According to r2SCAN, ordered Sc0.6Al0.2Ga0.2N (Imm2, No. 44) (+2.25% biaxial strain parallel to (010)) has an energy relative to the unstrained cell of 13.80 meV/atom and a mean in-plane stress, positive in tension of 8.949 GPa.
According to SevenNet-l3i5 (machine-learned potential), L12 Pt3Ni (Pm-3m) (+1% biaxial strain in the (001) plane, other dimensions held) has an energy relative to the unstrained cell of 4.503 meV/atom and a mean in-plane stress, positive in tension of 4.811 GPa.
According to MACE-MPA-0+D3(BJ) (machine-learned potential), ordered Sc0.8Al0.2N (R-3m, No. 166) (+1% biaxial strain parallel to (0001)) has an energy relative to the unstrained cell of 3.506 meV/atom and a mean in-plane stress, positive in tension of 5.159 GPa.
According to SevenNet-0 (machine-learned potential), HfSiO4 (P-6m2, No. 187) (-1% biaxial strain parallel to (10-10)) has an energy relative to the unstrained cell of 1.621 meV/atom and a mean in-plane stress, positive in tension of -1.100 GPa.